Calculated properties

| compound | symmetry | system | method | remark | hole mass (harmonic mean over directions) [m_e] |
|---|---|---|---|---|---|
| Al$_{3}$BN$_{4}$ | Pm | - | DFT (PBE) | - | 0.833 |
| WO3 | P1 | -2.25% biaxial strain in the (001) plane, other dimensions held | BLYP | doubtful | 3.457 |